Simulation summary

DyBiSe₃(112̄0) surface [R3m]
functional: r2SCAN+rVV10
E_surf: 0.79 J/m²

trigonal BiF₃(213̄0) surface
functional: r2SCAN meta-GGA
E_surf: 0.54 J/m²

Na₃HfNbSi₃O₁₂ [Cc]
functional: HSE06 hybrid DFT
calculated electronic band gap: 4.74 eV

Hf₂TaB₆ [P6/mmm]
functional: r2SCAN meta-GGA
bulk modulus B: 275 GPa

GeAs2 [Pbam]
functional: r2SCAN+D4
magnetization M: 0.00 Bohr magnetons per atom

CdZn₄Te₄S [Imm2], interstitial nickel
functional: r2SCAN+rVV10
Ni binding energy (one added atom): -1.72 eV
relaxation volume of one Ni interstitial: 4.6 Å^3
Δμ_tot of the cell upon incorporation of a single Ni atom: 0.00 μ_B

SmNiIn [P-62m], (11-21) surface
functional: r2SCAN meta-GGA
E_ads(H) from r2SCAN: -0.771 eV
adsorption energy of CO calculated with the r²SCAN functional: -1.76 eV
r2SCAN adsorption energy of H relative to that of CO: 0.99 eV

In₂Si₂O₇ [Fd3̄m]
functional: r2SCAN meta-GGA
G-modulus: 109 GPa
Young's modulus: 287 GPa

VTe₃ [Cmcm]
functional: r2SCAN+rVV10
maximum local magnetic moment: 1.06 μ_B
magnetization: 0.00 T
magnitude of the spin polarization at the Fermi level: 0.00 %
energy gain of the FM state over the most stable alternative spin configuration: -19 meV per magnetic atom

Hf₆CN₂ [P3̄1m], dilute Ir dopant
functional: r2SCAN meta-GGA
solution energy of Ir: 0.41 eV
enthalpy of dissolution per Ir atom at saturation: 2.75 eV
ΔV_rel(Ir): 16.5 Å^3

Cs₂Au₃Sn₂ [P2₁/c]
functional: r2SCAN meta-GGA
heat of formation: -0.36 eV/atom

Mg₂Ga₂SeS₄ [P3̄m1], substitutional ruthenium on the gallium site
functional: the study of a defect in HSE06 (on r2SCAN+rVV10's structures)
acceptor transition level of the defect above the valence band maximum (HSE06): 0.50 eV
ionisation energy of the defect's deepest level with respect to the nearer band edge (HSE06): 0.50 eV